Ru₄Ni₂AlGa₅ [I4mm, no. 107]
functional: DFT-PBEsol
formation energy from the elements: -0.41 eV atom⁻¹

Ni2PdIn [P4/mmm], on the lattice of Ni2AuIn
functional: SevenNet-l3i5 (machine-learned potential)
lowest optical phonon frequency at Γ (imaginary shown as negative): 82.78 cm-1

Li₃AgIn₂Cl₆ [C2, no. 5]
functional: DFT-PBEsol
formation energy from the elements: -1.25 eV atom⁻¹

PdNb2Se6 [C2/m]
functional: optB88-vdW
D(E) averaged from about 0.2 eV below to about 0.2 eV above EF: 0.185 states/eV per atom